{"compound": "NaSr2InI5Br", "space_group": "#1", "method": "DFT-PBEsol", "polycrystalline longitudinal sound velocity [km s⁻¹]": 2.306, "S-wave velocity of the polycrystalline material [km s⁻¹]": 1.011, "ΘD (elastic) [K]": 97.76}
{"compound": "Zn6Se5O", "space_group": "#157", "method": "DFT-PBEsol", "polycrystalline longitudinal sound velocity [km s⁻¹]": 4.519, "S-wave velocity of the polycrystalline material [km s⁻¹]": 2.317, "ΘD (elastic) [K]": 283.9}
{"compound": "Zr2GaC", "space_group": "#166", "method": "DFT-PBEsol", "polycrystalline longitudinal sound velocity [km s⁻¹]": 6.072, "S-wave velocity of the polycrystalline material [km s⁻¹]": 3.525, "ΘD (elastic) [K]": 457.8}
{"compound": "Tl2NaIrF6", "space_group": "Fm-3m", "method": "PET-MAD-S 1.6 (machine-learned potential)", "polycrystalline longitudinal sound velocity [km s⁻¹]": 3.257, "S-wave velocity of the polycrystalline material [km s⁻¹]": 1.779, "ΘD (elastic) [K]": 236.9}
{"compound": "Fe3Se", "space_group": "#63", "method": "DFT-PBEsol", "polycrystalline longitudinal sound velocity [km s⁻¹]": 5.138, "S-wave velocity of the polycrystalline material [km s⁻¹]": 2.595, "ΘD (elastic) [K]": 376.9}
{"compound": "Ta2Mo2CN", "space_group": "Pm", "method": "DFT-PBEsol", "polycrystalline longitudinal sound velocity [km s⁻¹]": 6.149, "S-wave velocity of the polycrystalline material [km s⁻¹]": 3.386, "ΘD (elastic) [K]": 480.3}
{"compound": "In3GaAl2As6", "space_group": "Pmm2", "method": "DFT-r2SCAN", "polycrystalline longitudinal sound velocity [km s⁻¹]": 4.794, "S-wave velocity of the polycrystalline material [km s⁻¹]": 2.699, "ΘD (elastic) [K]": 303.7}
{"compound": "Sr4MnCuO6", "space_group": "#12", "method": "DFT-HSE06", "polycrystalline longitudinal sound velocity [km s⁻¹]": 5.433, "S-wave velocity of the polycrystalline material [km s⁻¹]": 3.033, "ΘD (elastic) [K]": 407.3}